Q: What does r²SCAN give for CaLaNi4Si2 in P-6m2, hexagonal?
A: The average QTAIM atomic volume of Ca is 14.2 Å^3, the average QTAIM atomic volume of La is 22.6 Å^3, the average QTAIM atomic volume of Ni is 16.0 Å^3 and the average QTAIM atomic volume of Si is 18.0 Å^3.

Task: estimate the r2SCAN+rVV10 result for Ag2SbCl8 in C2/m, monoclinic.
Answer: average QTAIM atomic volume of Ag 19.5 Å^3, average QTAIM atomic volume of Sb 12.7 Å^3 and average QTAIM atomic volume of Cl 28.8 Å^3

Task: estimate the r²SCAN result for VRh4Zn3 in Pmmm, orthorhombic.
Answer: average QTAIM atomic volume of V 8.9 Å^3, average QTAIM atomic volume of Rh 16.5 Å^3 and average QTAIM atomic volume of Zn 10.7 Å^3

Task: estimate the r2SCAN+rVV10 result for Rb2BaGeBr6 in P2_1/c, monoclinic.
Answer: average QTAIM atomic volume of Rb 29.3 Å^3, average QTAIM atomic volume of Ba 27.9 Å^3, average QTAIM atomic volume of Ge 17.6 Å^3 and average QTAIM atomic volume of Br 43.0 Å^3

Q: What does r2SCAN+rVV10 give for In3SnSe4 in I4/mmm, tetragonal?
A: The average QTAIM atomic volume of In is 21.1 Å^3, the average QTAIM atomic volume of Sn is 22.5 Å^3 and the average QTAIM atomic volume of Se is 29.2 Å^3.

Q: What does r2SCAN+rVV10 give for La4PtPS2 in P2/m, monoclinic?
A: The average QTAIM atomic volume of La is 22.3 Å^3, the average QTAIM atomic volume of Pt is 33.5 Å^3, the average QTAIM atomic volume of P is 31.5 Å^3 and the average QTAIM atomic volume of S is 28.9 Å^3.

Q: What does r²SCAN give for NbO(AsO4) in P4/n, tetragonal?
A: The average QTAIM atomic volume of Nb is 9.3 Å^3, the average QTAIM atomic volume of As is 7.3 Å^3 and the average QTAIM atomic volume of O is 14.3 Å^3.

Q: What does r2SCAN+U give for BaAg2MnV2O8 in P-3, trigonal?
A: The average QTAIM atomic volume of Ag is 18.2 Å^3, the average QTAIM atomic volume of Ba is 24.1 Å^3, the average QTAIM atomic volume of Mn is 9.3 Å^3, the average QTAIM atomic volume of V is 7.3 Å^3 and the average QTAIM atomic volume of O is 13.8 Å^3.

Q: What does r²SCAN give for Cu3Se2 in P-421m?
A: The average QTAIM atomic volume of Cu is 13.1 Å^3 and the average QTAIM atomic volume of Se is 23.7 Å^3.

Q: What does r2SCAN+U+rVV10 give for NH4FePO4·H2O in Pc?
A: The average QTAIM atomic volume of N is 16.3 Å^3, the average QTAIM atomic volume of H is 2.2 Å^3, the average QTAIM atomic volume of Fe is 9.8 Å^3, the average QTAIM atomic volume of P is 2.8 Å^3 and the average QTAIM atomic volume of O is 15.2 Å^3.

Task: estimate the r²SCAN result for WPt4Cu in C2/m, monoclinic.
Answer: average QTAIM atomic volume of W 12.5 Å^3, average QTAIM atomic volume of Pt 16.5 Å^3 and average QTAIM atomic volume of Cu 10.1 Å^3

Q: What does r2SCAN+U give for Magnéli phase Ti7O13?
A: The average QTAIM atomic volume of Ti is 7.2 Å^3 and the average QTAIM atomic volume of O is 12.5 Å^3.